DFT results

Formula	System	Theory	Result
ZrCl4 adsorbed on fluorinated anatase TiO2(101), with 5.2 terminal F and 5.2 bridging F per nm²	coverage 0.86 per nm², intact	r²SCAN+rVV10	Q_Bader(adsorbate), net 0.04 e; vacuum-level change caused by the adsorbate 0.58 eV
TiI2 on the Si-terminated C49-TiSi2(021) surface (a < c < b)	-	rev-vdW-DF2	adsorbate net charge from Bader charge analysis 0.32 e; work function change upon adsorption at one adsorbate per 1.36 nm² 0.11 eV; highest unscaled harmonic adsorbate frequency ω_max 266 cm^-1
Pt(MeCp)Me3 adsorbed on W(110), with half a layer of O in threefold hollows (2×1)	coverage 0.88 per nm², intact	r²SCAN+rVV10	Q_Bader(adsorbate), net 0.14 e; change in surface work function due to the adsorbate -0.61 eV
Mo/N-terminated β-Mo2N(001) with adsorbed MoNF	-	rev-vdW-DF2	adsorbate net charge from Bader charge analysis -0.70 e; work function change upon adsorption at one adsorbate per 1.08 nm² 0.72 eV; highest unscaled harmonic adsorbate frequency ω_max 736 cm^-1